Relaxed structures from a DFT study of the reaction O-Ti(C5Me5)(OMe)2* + H2O → O-Ti(C5Me5)(OH)(OMe)* + MeOH (co-reactant's ligand exchange; following O-H* + Ti(C5Me5)(OMe)3 → O-Ti(C5Me5)(OMe)2* + MeOH; the grafted Ti is bonded to one O of the surface) on α-cristobalite SiO2(101) with 4.9 single silanols per nm²

They can include metastable forms, forms that only their symmetry keeps from distorting, and reference structures, such as a clean host or a free molecule. Many lattices were held, and may come from another functional. Learned potentials proposed many of the starting structures, and made any amorphous part.

A slab (12 C, 38 H, 67 O, 32 Si and 1 Ti atoms), relaxed in r2SCAN+rVV10 with the first 40 atoms held:
150
Lattice="12.8567 0 0 -2.0524 12.6918 0 0 0 27.5" pbc="T T F"
H 7.08 2.814 6
H 3.353 5.987 6
H -0.375 9.16 6
H 8.755 12.333 6
H 1.73 0.184 6.474
H 10.859 3.357 6.474
H 7.132 6.53 6.474
H 3.405 9.703 6.474
O 5.86 1.102 7.332
O 2.133 4.275 7.332
O 11.262 7.448 7.332
O 7.535 10.621 7.332
Si 6.589 2.542 7.355
Si 2.862 5.715 7.355
Si -0.866 8.888 7.355
Si 8.264 12.061 7.355
Si 2.254 0.294 7.843
O 9.266 0.518 7.774
Si 11.383 3.467 7.843
O 5.539 3.691 7.774
Si 7.656 6.64 7.843
O 1.812 6.864 7.774
Si 3.929 9.813 7.843
O 10.942 10.037 7.774
O 0 2.816 7.898
O 9.129 5.989 7.898
O 5.402 9.162 7.898
O 1.675 12.335 7.898
Si 5.232 0.017 8.345
O 2.383 1.84 8.29
Si 1.505 3.19 8.345
O 11.512 5.013 8.29
Si 10.634 6.363 8.345
O 7.785 8.186 8.29
Si 6.907 9.536 8.345
O 4.058 11.358 8.29
O 7.806 2.577 8.414
O 4.078 5.75 8.414
O 0.351 8.923 8.414
O 9.48 12.096 8.414
Si 9.101 1.721 8.839
Si 5.382 4.892 8.85
Si 10.776 11.239 8.849
O 10.411 2.668 8.867
O 6.68 5.852 8.866
Si 1.651 8.065 8.853
O 2.954 9.021 8.868
O -0.773 12.191 8.869
O 1.534 3.81 9.838
O 10.705 7.026 9.813
O 6.935 10.176 9.828
O 5.24 0.606 9.856
O 8.837 1.142 10.314
O 5.229 4.291 10.344
O 1.471 7.47 10.347
O 10.547 10.658 10.338
O 9.325 5.298 11.19
Si 0.964 3.563 11.325
Si 10.068 6.732 11.257
O 5.509 8.524 11.267
Si 6.307 9.933 11.292
Si 4.676 0.38 11.354
O 0.253 2.117 11.386
O 1.805 11.68 11.412
O 9.012 7.898 11.618
O 3.682 1.602 11.732
O -0.086 4.735 11.696
O 5.32 11.145 11.676
O 10.938 0.627 11.778
Si 9.482 1.32 11.783
Si 5.79 4.521 11.848
Si 11.096 10.817 11.85
Si 1.999 7.658 11.868
O -0.294 10.155 11.966
O 7.263 3.897 12.065
O 3.47 7.022 12.065
O 9.667 2.88 12.172
O 5.9 6.093 12.188
Si 8.818 4.242 12.315
O 2.106 9.215 12.271
O -1.63 12.361 12.306
O 5.872 0.411 12.442
Si 12.393 1.029 12.353
O 2.175 3.65 12.4
O 11.229 6.758 12.385
Si 5.005 7.429 12.35
O 7.492 9.905 12.394
Si 1.21 10.554 12.414
O 8.497 0.597 12.825
Si 3.488 2.791 12.806
Si -0.316 5.904 12.795
Si 8.798 9.031 12.753
O 10.081 10.017 12.835
Si 5.175 12.29 12.822
O 4.777 3.763 12.855
O 0.975 6.879 12.852
O 12.178 1.576 13.849
O 9.04 4.911 13.79
O 5.147 8.015 13.861
O 1.253 11.067 13.938
H 9.949 4.872 14.124
H 6.042 8.244 14.144
O 8.494 8.316 14.188
H -0.068 2.173 14.322
O 3.16 2.241 14.303
O -0.672 5.292 14.255
H 8.752 7.389 14.261
O 5.142 11.698 14.314
H -0.054 4.643 14.645
H -1.253 9.379 14.587
H 3.635 1.479 14.738
H 4.381 11.194 14.659
H 0.091 8.283 14.916
H 1.808 2.93 15.014
H 10.848 11.4 15
H 1.046 0.146 15.109
O 0.915 3.253 15.303
C -0.68 8.904 15.382
O 4.325 0.343 15.695
Ti 1.751 11.234 15.696
C -1.461 12.035 15.697
O 3.37 10.427 15.842
H 11.5 8.224 15.914
H 5.578 1.948 15.97
H 0.831 3.024 16.233
H 4.276 8.608 16.159
C -0.093 9.899 16.324
H 5.313 10.039 16.339
H 6.28 0.368 16.38
C 5.367 0.972 16.421
H 10.662 12.505 16.362
H 1.937 7.853 16.502
C 4.313 9.636 16.529
C -0.449 11.267 16.475
H 2.522 1.253 17.213
C 0.94 9.611 17.257
C 1.527 8.249 17.436
H 5.077 1.128 17.468
C 0.361 11.819 17.51
H 4.12 9.652 17.605
H 0.749 7.548 17.758
C 2.308 0.529 18.008
C 1.222 10.798 17.995
H 2.321 8.231 18.181
H 1.296 0.728 18.377
H 3.005 0.721 18.825
H 3.069 11.583 18.826
C 2.213 10.958 19.105
H 2.605 9.991 19.429
H 1.744 11.427 19.975

A slab (11 C, 34 H, 66 O, 32 Si and 1 Ti atoms), relaxed in r2SCAN+rVV10 with the first 40 atoms held:
144
Lattice="12.8567 0 0 -2.0524 12.6918 0 0 0 27.5" pbc="T T F"
H 7.08 2.814 6
H 3.353 5.987 6
H -0.375 9.16 6
H 8.755 12.333 6
H 1.73 0.184 6.474
H 10.859 3.357 6.474
H 7.132 6.53 6.474
H 3.405 9.703 6.474
O 5.86 1.102 7.332
O 2.133 4.275 7.332
O 11.262 7.448 7.332
O 7.535 10.621 7.332
Si 6.589 2.542 7.355
Si 2.862 5.715 7.355
Si -0.866 8.888 7.355
Si 8.264 12.061 7.355
Si 2.254 0.294 7.843
O 9.266 0.518 7.774
Si 11.383 3.467 7.843
O 5.539 3.691 7.774
Si 7.656 6.64 7.843
O 1.812 6.864 7.774
Si 3.929 9.813 7.843
O 10.942 10.037 7.774
O 0 2.816 7.898
O 9.129 5.989 7.898
O 5.402 9.162 7.898
O 1.675 12.335 7.898
Si 5.232 0.017 8.345
O 2.383 1.84 8.29
Si 1.505 3.19 8.345
O 11.512 5.013 8.29
Si 10.634 6.363 8.345
O 7.785 8.186 8.29
Si 6.907 9.536 8.345
O 4.058 11.358 8.29
O 7.806 2.577 8.414
O 4.078 5.75 8.414
O 0.351 8.923 8.414
O 9.48 12.096 8.414
Si 9.112 1.723 8.848
Si 10.771 11.238 8.843
O 10.409 2.682 8.862
Si 5.378 4.892 8.856
O 6.68 5.848 8.865
Si 1.648 8.064 8.853
O 2.955 9.016 8.869
O -0.773 12.182 8.87
O 1.559 3.838 9.82
O 10.694 7.019 9.815
O 6.913 10.144 9.843
O 5.257 0.603 9.855
O 8.969 1.155 10.348
O 1.433 7.481 10.347
O 10.459 10.662 10.317
O 5.193 4.32 10.359
O 0.211 2.072 11.202
O 9.211 5.338 11.165
Si 10.019 6.737 11.244
Si 4.656 0.35 11.336
Si 0.929 3.523 11.264
Si 6.301 9.94 11.322
O 1.815 11.626 11.343
O 5.488 8.534 11.36
O -0.15 4.674 11.621
O 9.001 7.932 11.602
O 3.635 1.558 11.681
O 5.338 11.176 11.684
O -0.334 10.116 11.794
Si 11.063 10.797 11.804
Si 9.484 1.401 11.864
Si 5.692 4.514 11.89
Si 1.918 7.643 11.882
O 10.949 0.77 12.115
O 7.177 3.913 12.103
O 3.398 7.03 12.072
O 9.611 2.974 12.221
O -1.619 12.342 12.25
Si 8.72 4.312 12.324
O 5.792 6.08 12.284
O 2.007 9.187 12.34
Si 1.128 10.551 12.342
Si 12.514 1.063 12.351
O 2.087 3.567 12.39
O 11.174 6.699 12.379
Si 4.919 7.436 12.405
O 7.496 9.92 12.415
O 5.82 0.381 12.457
Si -0.375 5.819 12.742
O 8.424 0.688 12.828
Si 3.402 2.707 12.799
O 0.903 6.805 12.83
Si 8.799 9.038 12.767
O 10.086 10.021 12.839
Si 5.157 12.313 12.841
O 4.676 3.708 12.858
O -0.078 1.755 13.808
O 8.933 5.036 13.777
O 0.985 11.15 13.823
O 4.971 8.026 13.931
H 0.85 1.755 14.096
H 9.836 4.986 14.125
O 3.023 2.067 14.241
O -0.721 5.114 14.175
H 8.681 7.342 14.207
O 8.53 8.297 14.191
H -0.652 8.988 14.24
H -0.409 4.207 14.287
H 5.838 8.305 14.253
O 5.173 11.723 14.327
H 3.559 1.346 14.639
H 4.468 11.095 14.62
H -1.715 11.316 14.87
H 3.566 9.222 14.992
O 3.3 10.131 15.192
H -0.249 7.642 15.314
C -0.676 8.645 15.279
Ti 1.755 11.091 15.495
O 4.434 0.121 15.63
H 11.122 8.574 15.552
H 5.807 1.641 15.723
C -1.573 11.579 15.92
H 1.896 7.496 16.017
H -1.506 12.667 15.99
C 0.037 9.574 16.203
C 5.405 0.845 16.359
C -0.375 10.905 16.494
H 10.374 11.273 16.452
H 6.235 0.193 16.651
C 1.981 8.031 16.967
C 1.205 9.304 16.958
H 3.042 8.212 17.158
H 2.354 0.893 17.32
H 4.957 1.298 17.251
C 0.516 11.445 17.466
C 1.506 10.463 17.741
H 1.619 7.358 17.753
C 2.435 0.108 18.078
H 3.607 10.279 18.172
H 1.533 0.159 18.696
H 3.285 0.35 18.718
C 2.678 10.591 18.659
H 2.813 11.618 19.002
H 2.553 9.96 19.546

A slab (11 C, 34 H, 66 O, 32 Si and 1 Ti atoms), relaxed in r2SCAN+rVV10 with the first 40 atoms held:
144
Lattice="12.8567 0 0 -2.0524 12.6918 0 0 0 27.5" pbc="T T F"
H 7.08 2.814 6
H 3.353 5.987 6
H -0.375 9.16 6
H 8.755 12.333 6
H 1.73 0.184 6.474
H 10.859 3.357 6.474
H 7.132 6.53 6.474
H 3.405 9.703 6.474
O 5.86 1.102 7.332
O 2.133 4.275 7.332
O 11.262 7.448 7.332
O 7.535 10.621 7.332
Si 6.589 2.542 7.355
Si 2.862 5.715 7.355
Si -0.866 8.888 7.355
Si 8.264 12.061 7.355
Si 2.254 0.294 7.843
O 9.266 0.518 7.774
Si 11.383 3.467 7.843
O 5.539 3.691 7.774
Si 7.656 6.64 7.843
O 1.812 6.864 7.774
Si 3.929 9.813 7.843
O 10.942 10.037 7.774
O 0 2.816 7.898
O 9.129 5.989 7.898
O 5.402 9.162 7.898
O 1.675 12.335 7.898
Si 5.232 0.017 8.345
O 2.383 1.84 8.29
Si 1.505 3.19 8.345
O 11.512 5.013 8.29
Si 10.634 6.363 8.345
O 7.785 8.186 8.29
Si 6.907 9.536 8.345
O 4.058 11.358 8.29
O 7.806 2.577 8.414
O 4.078 5.75 8.414
O 0.351 8.923 8.414
O 9.48 12.096 8.414
Si 9.112 1.723 8.848
Si 10.77 11.238 8.842
O 10.409 2.682 8.863
Si 5.377 4.892 8.857
O 6.68 5.848 8.866
Si 1.648 8.064 8.853
O 2.955 9.016 8.869
O -0.772 12.182 8.87
O 1.559 3.839 9.819
O 10.693 7.018 9.816
O 6.914 10.143 9.843
O 5.259 0.605 9.854
O 8.968 1.154 10.348
O 1.432 7.481 10.347
O 10.457 10.663 10.316
O 5.193 4.32 10.36
O 0.211 2.072 11.2
O 9.212 5.336 11.167
Si 10.02 6.735 11.246
Si 4.658 0.347 11.334
Si 0.928 3.523 11.263
Si 6.303 9.937 11.322
O 1.82 11.622 11.334
O 5.493 8.529 11.36
O -0.15 4.673 11.622
O 9.002 7.93 11.605
O 3.634 1.553 11.681
O 5.338 11.171 11.685
O -0.333 10.117 11.786
Si 11.064 10.799 11.802
Si 9.484 1.398 11.865
Si 5.691 4.511 11.891
Si 1.918 7.641 11.881
O 10.95 0.769 12.114
O 7.176 3.912 12.104
O 3.398 7.029 12.068
O 9.61 2.971 12.223
O -1.617 12.342 12.249
Si 8.719 4.31 12.326
O 5.789 6.077 12.29
O 2.005 9.186 12.34
Si 1.129 10.551 12.336
Si 12.514 1.063 12.35
O 2.089 3.567 12.387
O 11.175 6.698 12.38
Si 4.919 7.433 12.405
O 7.498 9.92 12.415
O 5.822 0.377 12.456
Si -0.375 5.817 12.743
O 8.426 0.681 12.828
Si 3.4 2.703 12.798
O 0.904 6.803 12.831
Si 8.802 9.039 12.768
O 10.088 10.023 12.837
Si 5.158 12.309 12.841
O 4.676 3.702 12.859
O -0.077 1.757 13.806
O 8.933 5.034 13.779
O 0.985 11.157 13.813
O 4.964 8.025 13.931
H 0.851 1.755 14.096
H 9.836 4.983 14.128
O 3.014 2.064 14.239
O -0.719 5.113 14.177
H 8.685 7.346 14.212
O 8.536 8.301 14.194
H -0.614 8.983 14.179
H -0.407 4.206 14.289
H 5.829 8.31 14.255
O 5.172 11.716 14.327
H 3.538 1.331 14.631
H 4.465 11.089 14.617
H -1.711 11.385 14.878
H 3.557 9.222 14.98
C -0.719 8.678 15.225
O 3.294 10.132 15.179
H -0.366 7.649 15.311
H 11.064 8.691 15.439
Ti 1.747 11.088 15.489
O 4.413 0.119 15.637
H 5.482 1.854 15.877
H 1.871 7.505 15.89
C -1.561 11.624 15.932
H 0.589 0.017 16.022
C 0.01 9.58 16.164
H 6.327 0.37 16.367
C 5.359 0.879 16.362
C -0.378 10.909 16.491
H 10.379 11.335 16.461
C 1.932 7.986 16.87
C 1.178 9.273 16.905
H 2.987 8.137 17.109
H 2.402 0.863 17.4
H 5.019 1.044 17.39
C 0.523 11.407 17.477
H 1.53 7.278 17.605
C 1.498 10.403 17.722
C 2.456 0.051 18.132
H 3.608 10.239 18.113
C 2.678 10.484 18.636
H 1.544 0.096 18.736
H 3.297 0.255 18.795
H 2.792 11.483 19.061
H 2.581 9.778 19.467

A slab (11 C, 34 H, 66 O, 32 Si and 1 Ti atoms), relaxed in r2SCAN+rVV10 with the first 40 atoms held:
144
Lattice="12.8567 0 0 -2.0524 12.6918 0 0 0 27.5" pbc="T T F"
H 7.08 2.814 6
H 3.353 5.987 6
H -0.375 9.16 6
H 8.755 12.333 6
H 1.73 0.184 6.474
H 10.859 3.357 6.474
H 7.132 6.53 6.474
H 3.405 9.703 6.474
O 5.86 1.102 7.332
O 2.133 4.275 7.332
O 11.262 7.448 7.332
O 7.535 10.621 7.332
Si 6.589 2.542 7.355
Si 2.862 5.715 7.355
Si -0.866 8.888 7.355
Si 8.264 12.061 7.355
Si 2.254 0.294 7.843
O 9.266 0.518 7.774
Si 11.383 3.467 7.843
O 5.539 3.691 7.774
Si 7.656 6.64 7.843
O 1.812 6.864 7.774
Si 3.929 9.813 7.843
O 10.942 10.037 7.774
O 0 2.816 7.898
O 9.129 5.989 7.898
O 5.402 9.162 7.898
O 1.675 12.335 7.898
Si 5.232 0.017 8.345
O 2.383 1.84 8.29
Si 1.505 3.19 8.345
O 11.512 5.013 8.29
Si 10.634 6.363 8.345
O 7.785 8.186 8.29
Si 6.907 9.536 8.345
O 4.058 11.358 8.29
O 7.806 2.577 8.414
O 4.078 5.75 8.414
O 0.351 8.923 8.414
O 9.48 12.096 8.414
Si 9.113 1.724 8.841
Si 10.773 11.239 8.841
O 10.409 2.683 8.864
Si 5.377 4.893 8.861
O 6.681 5.847 8.865
Si 1.645 8.063 8.85
O 2.953 9.015 8.869
O -0.772 12.184 8.869
O 1.57 3.843 9.818
O 10.66 7.018 9.821
O 6.931 10.122 9.85
O 5.272 0.602 9.858
O 8.976 1.135 10.336
O 1.401 7.468 10.331
O 10.479 10.666 10.317
O 5.191 4.335 10.369
O 0.21 2.091 11.188
O 9.203 5.366 11.227
Si 4.656 0.336 11.329
Si 0.94 3.535 11.264
Si 10.019 6.761 11.275
Si 6.323 9.902 11.326
O 1.837 11.608 11.325
O 5.503 8.512 11.389
O -0.133 4.686 11.627
O 5.353 11.157 11.649
O 3.645 1.542 11.686
O 9.02 7.967 11.662
Si 9.52 1.402 11.836
Si 1.935 7.618 11.85
O -0.306 10.112 11.791
Si 11.105 10.82 11.795
Si 5.696 4.514 11.903
O 3.411 6.985 11.968
O 10.976 0.76 12.101
O 7.176 3.889 12.086
O 9.622 2.97 12.183
O -1.559 12.37 12.214
Si 12.542 1.07 12.335
Si 8.712 4.299 12.347
O 5.796 6.07 12.336
O 2.053 9.166 12.293
Si 1.166 10.522 12.331
O 2.097 3.552 12.392
O 11.201 6.717 12.379
Si 4.899 7.416 12.433
O 7.506 9.94 12.433
O 5.827 0.355 12.463
Si -0.357 5.831 12.749
O 8.462 0.666 12.806
Si 3.409 2.693 12.805
O 0.932 6.805 12.831
Si 8.841 9.099 12.809
O 10.112 10.097 12.845
Si 5.182 12.319 12.755
O 4.685 3.688 12.862
O -0.068 1.748 13.8
O 8.873 4.927 13.837
O 1.064 11.11 13.814
O 4.98 7.964 13.95
H 0.856 1.743 14.101
O 3.035 2.035 14.241
O -0.696 5.133 14.184
H 9.775 5.06 14.157
H -0.691 9.037 14.205
H -0.4 4.221 14.296
H 4.301 8.544 14.343
O 8.728 8.472 14.297
O 5.137 11.68 14.266
H 8.093 7.761 14.431
H 3.563 1.298 14.615
H 6.002 11.424 14.604
H 4.008 10.579 14.853
H -1.687 11.332 14.995
H -0.346 7.642 15.234
C -0.721 8.666 15.234
O 3.346 9.979 15.268
H 11.079 8.638 15.518
Ti 1.819 11.006 15.499
O 4.489 0.044 15.617
H 6.015 1.412 15.661
H 1.69 7.307 15.895
H 0.819 0.019 16.004
C -1.434 11.636 16.013
C 0.056 9.521 16.177
C 5.394 0.834 16.354
C -0.277 10.856 16.541
H 10.531 11.48 16.631
C 1.947 7.852 16.806
H 3.029 8.005 16.805
C 1.225 9.153 16.89
H 6.052 0.21 16.969
H 4.854 1.533 17.003
H 2.464 0.746 17.516
C 0.663 11.299 17.519
H 1.699 7.212 17.66
C 1.6 10.25 17.724
H 3.664 9.838 18.131
C 0.613 12.619 18.213
C 2.788 10.262 18.629
H 3.601 0.15 18.729
H 3.041 11.272 18.958
H -0.185 12.626 18.963
H 2.602 9.663 19.527

A slab (11 C, 34 H, 66 O, 32 Si and 1 Ti atoms), relaxed in r2SCAN+rVV10 with the first 40 atoms held:
144
Lattice="12.8567 0 0 -2.0524 12.6918 0 0 0 27.5" pbc="T T F"
H 7.08 2.814 6
H 3.353 5.987 6
H -0.375 9.16 6
H 8.755 12.333 6
H 1.73 0.184 6.474
H 10.859 3.357 6.474
H 7.132 6.53 6.474
H 3.405 9.703 6.474
O 5.86 1.102 7.332
O 2.133 4.275 7.332
O 11.262 7.448 7.332
O 7.535 10.621 7.332
Si 6.589 2.542 7.355
Si 2.862 5.715 7.355
Si -0.866 8.888 7.355
Si 8.264 12.061 7.355
Si 2.254 0.294 7.843
O 9.266 0.518 7.774
Si 11.383 3.467 7.843
O 5.539 3.691 7.774
Si 7.656 6.64 7.843
O 1.812 6.864 7.774
Si 3.929 9.813 7.843
O 10.942 10.037 7.774
O 0 2.816 7.898
O 9.129 5.989 7.898
O 5.402 9.162 7.898
O 1.675 12.335 7.898
Si 5.232 0.017 8.345
O 2.383 1.84 8.29
Si 1.505 3.19 8.345
O 11.512 5.013 8.29
Si 10.634 6.363 8.345
O 7.785 8.186 8.29
Si 6.907 9.536 8.345
O 4.058 11.358 8.29
O 7.806 2.577 8.414
O 4.078 5.75 8.414
O 0.351 8.923 8.414
O 9.48 12.096 8.414
Si 9.112 1.723 8.846
Si 10.771 11.238 8.843
O 10.41 2.683 8.863
Si 5.378 4.892 8.856
O 6.68 5.848 8.866
Si 1.648 8.065 8.853
O 2.955 9.016 8.869
O -0.772 12.182 8.87
O 1.557 3.837 9.82
O 10.692 7.02 9.815
O 6.915 10.144 9.843
O 5.257 0.598 9.857
O 8.969 1.155 10.346
O 1.431 7.486 10.348
O 10.465 10.663 10.319
O 5.194 4.319 10.358
O 0.203 2.072 11.2
O 9.203 5.345 11.166
Si 10.015 6.742 11.243
Si 4.65 0.342 11.336
Si 0.923 3.522 11.263
Si 6.297 9.941 11.32
O 1.804 11.62 11.337
O 5.481 8.537 11.356
O -0.156 4.673 11.619
O 9.001 7.94 11.6
O 3.633 1.555 11.68
O 5.338 11.181 11.678
O -0.34 10.118 11.822
Si 11.059 10.801 11.811
Si 9.479 1.407 11.862
Si 5.689 4.515 11.89
Si 1.914 7.644 11.883
O 10.941 0.771 12.119
O 7.174 3.916 12.11
O 3.394 7.032 12.074
O 9.611 2.98 12.215
Si 8.717 4.317 12.325
O 5.788 6.082 12.282
O -1.625 12.346 12.254
Si 12.505 1.066 12.352
O 2.081 3.564 12.389
O 11.17 6.702 12.378
Si 4.916 7.438 12.403
O 1.999 9.186 12.352
O 7.487 9.92 12.417
Si 1.126 10.554 12.354
O 5.807 0.364 12.466
Si -0.382 5.817 12.74
O 8.41 0.702 12.822
Si 3.398 2.706 12.796
O 0.901 6.798 12.827
Si 8.792 9.041 12.769
O 10.074 10.03 12.843
Si 5.157 12.314 12.838
O 4.67 3.71 12.855
O -0.086 1.761 13.808
O 8.936 5.037 13.779
O 1.01 11.173 13.829
O 4.973 8.027 13.929
H 0.84 1.754 14.101
H 9.842 4.987 14.121
O 3.023 2.066 14.239
O -0.733 5.116 14.173
H 8.687 7.343 14.209
H 5.842 8.301 14.249
O 8.522 8.296 14.189
H -0.415 4.211 14.291
O 5.197 11.721 14.323
H -1.07 9.233 14.482
H 3.566 1.345 14.628
H 4.495 11.091 14.622
H -1.55 11.545 14.842
H 0.096 7.972 14.908
H 3.577 9.236 14.98
O 3.322 10.149 15.18
C -0.593 8.714 15.315
Ti 1.799 11.139 15.494
O 4.486 0.167 15.613
H 11.473 8.17 15.846
C -1.51 11.671 15.926
H 5.354 1.989 15.992
H 0.54 0.05 16.137
H 1.93 7.558 16.103
H 6.428 0.577 16.154
C 0.096 9.66 16.236
C 5.416 0.95 16.335
H 10.419 11.251 16.33
C -0.319 10.993 16.515
C 2.032 8.121 17.034
C 1.263 9.398 16.998
H 3.096 8.299 17.209
H 2.508 1 17.317
H 5.199 0.925 17.409
C 0.575 11.544 17.481
H 1.671 7.474 17.842
C 1.563 10.564 17.767
C 2.495 0.214 18.078
H 3.678 10.472 18.17
H 1.548 0.3 18.62
C 2.736 10.692 18.683
H 3.298 0.424 18.786
H 2.816 11.696 19.104
H 2.656 9.989 19.519

A slab (11 C, 34 H, 66 O, 32 Si and 1 Ti atoms), relaxed in r2SCAN+rVV10 with the first 40 atoms held:
144
Lattice="12.8567 0 0 -2.0524 12.6918 0 0 0 27.5" pbc="T T F"
H 7.08 2.814 6
H 3.353 5.987 6
H -0.375 9.16 6
H 8.755 12.333 6
H 1.73 0.184 6.474
H 10.859 3.357 6.474
H 7.132 6.53 6.474
H 3.405 9.703 6.474
O 5.86 1.102 7.332
O 2.133 4.275 7.332
O 11.262 7.448 7.332
O 7.535 10.621 7.332
Si 6.589 2.542 7.355
Si 2.862 5.715 7.355
Si -0.866 8.888 7.355
Si 8.264 12.061 7.355
Si 2.254 0.294 7.843
O 9.266 0.518 7.774
Si 11.383 3.467 7.843
O 5.539 3.691 7.774
Si 7.656 6.64 7.843
O 1.812 6.864 7.774
Si 3.929 9.813 7.843
O 10.942 10.037 7.774
O 0 2.816 7.898
O 9.129 5.989 7.898
O 5.402 9.162 7.898
O 1.675 12.335 7.898
Si 5.232 0.017 8.345
O 2.383 1.84 8.29
Si 1.505 3.19 8.345
O 11.512 5.013 8.29
Si 10.634 6.363 8.345
O 7.785 8.186 8.29
Si 6.907 9.536 8.345
O 4.058 11.358 8.29
O 7.806 2.577 8.414
O 4.078 5.75 8.414
O 0.351 8.923 8.414
O 9.48 12.096 8.414
Si 1.647 8.06 8.844
Si 10.779 11.244 8.846
Si 9.104 1.717 8.853
O 10.409 2.671 8.868
Si 5.381 4.895 8.85
O 6.682 5.852 8.864
O 2.95 9.018 8.87
O -0.769 12.191 8.869
O 5.215 0.638 9.841
O 1.556 3.814 9.829
O 10.671 7.005 9.826
O 6.945 10.178 9.827
O 8.902 1.125 10.343
O 5.214 4.326 10.349
O 1.423 7.417 10.308
O 10.56 10.707 10.354
O 5.535 8.489 11.242
Si 4.665 0.39 11.342
O 0.225 2.064 11.261
Si 0.958 3.512 11.291
O 9.359 5.262 11.265
Si 10.082 6.707 11.296
Si 6.34 9.893 11.293
O 1.882 11.635 11.379
O -0.123 4.66 11.65
O 9.035 7.869 11.691
O 5.325 11.073 11.71
O 3.631 1.553 11.776
Si 2.01 7.56 11.805
Si 9.475 1.284 11.851
Si 5.767 4.521 11.861
O 3.492 6.937 11.918
O -0.244 10.161 11.925
Si -1.716 10.814 11.854
O 10.959 0.645 11.954
O 7.235 3.873 12.027
O 2.143 9.122 12.189
O 9.613 2.838 12.263
O 5.903 6.081 12.274
Si 4.989 7.408 12.321
Si 1.289 10.482 12.346
O 5.904 0.452 12.376
Si 12.465 1.048 12.36
O 2.13 3.581 12.393
Si 8.773 4.217 12.364
O 11.287 6.743 12.378
O 7.527 9.869 12.389
O -1.576 12.355 12.385
O 4.739 3.762 12.834
Si -0.296 5.824 12.76
O 1.02 6.771 12.817
Si 8.852 9.038 12.8
O 10.135 10.026 12.837
Si 5.121 12.243 12.812
O 8.495 0.489 12.859
Si 3.466 2.773 12.851
O 12.552 1.77 13.818
O 5.101 8.02 13.824
O 8.89 4.858 13.852
O 1.381 10.928 13.883
H 4.887 8.951 13.961
H 9.782 5.003 14.192
O -0.638 5.153 14.206
H -0.6 12.545 14.154
H -0.349 4.239 14.322
O 8.737 8.45 14.304
H -0.072 8.619 14.286
O 4.824 11.556 14.253
O 3.331 2.286 14.373
H 0.252 1.352 14.496
H 8.05 7.795 14.466
H 2.724 1.543 14.592
H 4.039 11.891 14.727
O 1.783 0.188 15.007
H 11.204 8.95 14.999
H 2.15 8.237 15.116
C -0.623 8.676 15.228
Ti 1.099 11.642 15.534
H -0.634 7.663 15.646
H 10.387 10.82 15.789
O 2.598 12.634 15.776
H 5.314 1.869 15.891
C 2.399 8.609 16.112
H 3.396 9.054 16.067
C 0.01 9.621 16.19
C 5.309 0.96 16.499
C 1.374 9.577 16.603
H 6.337 0.655 16.721
H 2.467 7.739 16.776
C 10.815 11.115 16.75
H 10.712 12.198 16.846
C -0.618 10.693 16.874
H 4.789 1.17 17.44
H 10.204 10.65 17.533
C 1.577 10.593 17.582
H 3.718 10.774 17.64
C 0.351 11.298 17.733
H 1.714 0.625 18.066
C 2.857 10.825 18.311
C 0.083 12.471 18.62
H 2.879 11.797 18.806
H 3.041 0.124 19.121
H 2.998 10.059 19.082
H -0.645 12.211 19.397
